Calculated properties

harmonic transition-state theory on rev-vdW-DF2 predicts that the surface reaction BH3(ads) + Cl(ads) → BH2(ads) + HCl(ads) on Ru(0001) (remark: this method missed its lab check on barriers; no saddle, and the path may rise further) has a log10 of the forward rate constant in s⁻¹ (200 °C, per site at unit coverages) of -7.4, a log10 of the forward rate constant in s⁻¹ (300 °C, per site at unit coverages) of -3.4, a log10 of the forward rate constant in s⁻¹ (400 °C, per site at unit coverages) of -0.6 and a log10 of the backward rate constant in s⁻¹ (300 °C, per site at unit coverages) of 12.6. harmonic transition-state theory on rev-vdW-DF2 predicts that the reaction MoH2(Cp)* → MoH(Cp)* + H* on Mo(321) (remark: this method missed its lab check on barriers; the barrier may be far too high, as the path may not begin at the reactant's lowest pose) has a log10 of the forward rate constant in s⁻¹ (200 °C) of 9.1, a log10 of the forward rate constant in s⁻¹ (300 °C) of 10.0, a log10 of the forward rate constant in s⁻¹ (400 °C) of 10.7 and a log10 of the backward rate constant in s⁻¹ (300 °C, per site at unit coverages) of 8.5.